Calculated properties

PtAl4Sn in P4/mmm was studied in r²SCAN+SOC, where its calculated band-gap energy equals 0.00 eV.